Computed values

1. BaCrPuN₄ [P-1, triclinic]: r2SCAN meta-GGA effective electron mass at 14° to the [1−10] direction 4.0 m_0, effective electron mass at 13° to the [110] direction 14 m_0
2. FeZrBr₇ [Pc, monoclinic]: r2SCAN+U+rVV10 electron mass parallel to the b-axis 11 m_0
3. Ag₃RuCl₂F₆ [C2/m, monoclinic]: r2SCAN meta-GGA effective electron mass at 16° to the [101] direction 5.2 m_0, electron mass parallel to the b-axis 12 m_0
4. 3R beta-CuSCN [R3m]: r2SCAN meta-GGA electron effective mass in the ab plane 2.0 m_0, effective mass of electrons along the crystallographic c axis 1.4 m_0
5. KMnICl2 [P21/m]: r2SCAN+U+rVV10 electron mass parallel to the b-axis 3.7 m_0, m_e* at 7° from the (100) plane normal 13 m_0, m_e* at 7° from c 16 m_0
6. Mg₆NiCrO₈ [P4/mmm, tetragonal]: r2SCAN+U electron effective mass in the ab plane 1.1 m_0
7. K₃CaPu₂O₉ [P-3m1, trigonal]: r2SCAN meta-GGA electron effective mass in the ab plane 3.5 m_0
8. C10H12MnN2O6 [C2/c]: r2SCAN+rVV10 m_e* at 11° from the (100) plane normal 2.9 m_0, electron mass parallel to the b-axis 4.2 m_0, m_e* at 11° from c 5.0 m_0
9. Yb₆IrO₁₂ [R-3, rhombohedral]: r2SCAN meta-GGA electron effective mass in the ab plane 8.2 m_0, effective mass of electrons along the crystallographic c axis 4.3 m_0
10. Na₃AlBr₆ [Cmc2₁, orthorhombic]: r2SCAN+rVV10 effective mass of electrons along the crystallographic c axis 0.37 m_0, effective mass of electrons along the crystallographic a axis 0.41 m_0, electron mass parallel to the b-axis 0.43 m_0
11. Rb2Tl2CdF6 [C2/m]: r2SCAN meta-GGA effective electron mass at 13° to the ab-plane normal 0.44 m_0, electron mass parallel to the b-axis 0.59 m_0, electron effective mass at 13° from the a axis 0.67 m_0
12. Bi2GeO5 [Cm]: r2SCAN meta-GGA electron effective mass at 7° from the a axis 0.42 m_0, effective electron mass at 7° to the ab-plane normal 0.43 m_0, electron mass parallel to the b-axis 1.1 m_0
13. CsNbS₃ [P2₁/m, monoclinic]: r2SCAN+rVV10 electron mass parallel to the b-axis 0.24 m_0, effective electron mass at 20° to the [101] direction 3.5 m_0, effective electron mass at 21° to the [10−1] direction 6.1 m_0
14. Gd₂VO₄(AsO₄) [I-4m2, tetragonal]: r2SCAN meta-GGA electron effective mass in the ab plane 2.0 m_0, effective mass of electrons along the crystallographic c axis 3.7 m_0
15. Na₅PuS₅ [C2/m, monoclinic]: r2SCAN meta-GGA electron mass parallel to the b-axis 26 m_0
16. ordered Hg₀.₅Zn₀.₅I [Cmme, orthorhombic]: r2SCAN+rVV10 effective mass of electrons along the crystallographic a axis 0.24 m_0, electron mass parallel to the b-axis 0.49 m_0, effective mass of electrons along the crystallographic c axis 0.59 m_0